Calculated properties

According to r2SCAN, La2RhIr3Sb4 (P-4m2) has a ρ × λ (worst axis) of 38.1 ×10⁻¹⁶ Ω m². At the r2SCAN level, Sr2ScRh4Sn3 (P-4m2) shows a ρ × λ (worst axis) of 36.4 ×10⁻¹⁶ Ω m². At the r2SCAN level, LiMg3Rh2 (P-3m1) shows a ρ × λ (worst axis) of 17.7 ×10⁻¹⁶ Ω m². According to r2SCAN, Nb2AuSn (P4/mmm) has a ρ × λ (worst axis) of 20.8 ×10⁻¹⁶ Ω m². At the r2SCAN level, MnRhPdIn (I-4m2) shows a ρ × λ (worst axis) of 34.5 ×10⁻¹⁶ Ω m². According to r2SCAN, Sr2YPt4In3 (P-4m2) has a ρ × λ (worst axis) of 41.8 ×10⁻¹⁶ Ω m². According to r2SCAN, NiRuP (P4/nmm) has a ρ × λ (worst axis) of 13.5 ×10⁻¹⁶ Ω m². At the r2SCAN level, CoNi3Pt (P21/m) shows a ρ × λ (worst axis) of 10.3 ×10⁻¹⁶ Ω m² and a current spin polarization of 60 %.